Cd2ZnTe3 (P3m1), (11-20) surface, 9.1 Å film | PBE | average nearest-neighbour interatomic distance 2.732 angstrom | slab thickness between the outermost nuclei 7.580 angstrom | smallest interatomic separation 2.627 angstrom